Simulation summary

At the r2SCAN+rVV10 level, a (0 2 1) slab of YRhSi2 in Cmcm shows a work function of 3.38 eV.

At the DFT-r2SCAN level, a (1 1 2) slab of VW2Si6 in I4/mmm shows a work function of 4.09 eV.

According to DFT-r2SCAN, a (2-1-12) slab of Zr4MoGe3 in P-31m has a work function of 3.75 eV.

According to DFT-r2SCAN, a (0 1 1) slab of Ca2ReC2 in Pnma has a work function of 1.72 eV.

According to DFT-r2SCAN, a (10-14) slab of AgZn3 in R-3m has a work function of 4.51 eV.

At the DFT-r2SCAN level, a (3 1 0) slab of HfTi4N5 in I4/m shows a work function of 2.57 eV.

At the DFT-r2SCAN level, the (11-22) surface of HfZr in P-6m2 shows a work function of 3.60 eV.

At the DFT-r2SCAN level, the (110) surface of Sc3AgN in Pm-3m shows a work function of 2.83 eV.

At the r2SCAN+rVV10 level, a (0 1 0) slab of Li2MgGe3 in Cmcm shows a work function of 3.83 eV.

At the DFT-r2SCAN level, the (210) surface of Tb2InGe2 in P4/mbm shows a work function of 3.94 eV.

According to DFT-r2SCAN, a (11-23) slab of MgV2B6 in R-3m has a work function of 4.37 eV.

At the DFT-r2SCAN level, a (21-30) slab of hexagonal Fe3Sn shows a work function of 4.27 eV.

At the DFT-r2SCAN level, a (1 3 0) slab of Ta5W4B2 in Cmmm shows a work function of 4.09 eV.

According to DFT-r2SCAN, the (10-1) surface of Tb6IrSe5 in C2/m has a work function of 3.00 eV.

According to r2SCAN+rVV10, a (1 1 1) slab of ThTc3C in Pm-3m has a work function of 4.03 eV.

According to r2SCAN+rVV10, the (010) surface of K2InAlSn4 in Cc has a work function of 3.21 eV.

At the DFT (LDA) level, a (10-11) slab of LaSn3 in R-3m shows a work function of 3.48 eV.

According to DFT-r2SCAN, a (11-23) slab of Ca2Rh3In in R-3m has a work function of 3.53 eV.

According to DFT-r2SCAN, a (10-11) slab of Th2Zn17 in R-3m has a work function of 3.97 eV.

At the DFT-r2SCAN level, the (0001) surface of Sc2B2Se in R-3m shows a work function of 5.25 eV.

According to r2SCAN+rVV10, the (0001) surface of K3C4S in P-3m1 has a work function of 2.72 eV.

At the DFT-r2SCAN level, a (1 1 0) slab of Sc3BiN in Pm-3m shows a work function of 3.40 eV.

At the DFT-r2SCAN level, a (0001) slab of Fe3GePo2 in P63/mmc (spin polarization neglected) shows a work function of 4.10 eV.

According to DFT-r2SCAN, the (010) surface of Li5MgHf18N24 in Cm has a work function of 2.27 eV.